{"formula": "Pd5Co", "sg": "R32", "case": "Ru at the Co position, 1-in-4 replacement", "xc": "PBEsol", "ΔE_sub [eV]": 0.60}
{"formula": "GaAlIn2P2As2", "sg": "P2", "xc": "HSE06", "transverse acoustic velocity vT in polycrystalline form [km/s]": 2.944, "ΘD (elastic) [K]": 337.1}
{"formula": "Ti2Cu3Al", "sg": "Cmmm", "case": "(100) surface, 4.1 Å film", "xc": "BEEF-vdW", "N(E) within ~0.2 eV of EF [states/eV per atom]": 1.034, "spin polarisation in the vicinity of the Fermi level [%]": 7.31, "maximum local spin moment [μ_B]": 0.833}
{"formula": "Zn7MgO8", "sg": "C2/m", "case": "Ni at the Zn position (site 1 of 4), 1-in-21 replacement", "xc": "HSE06", "calculated widest band gap in the vicinity of the Fermi level [eV]": 2.935, "calculated electronic gap between occupied and empty levels [eV]": 2.935, "net spin magnetization integrated over the cell [μ_B]": 2, "maximum local spin moment [μ_B]": 1.731}